Q: What does optB88-vdW give for the point defect Sb_Sn in NbSnS2Se2 (space group P-3m1) (1/4 substitution)?
A: The density of states within about 0.4 eV of the Fermi level is 0.390 states/eV per atom.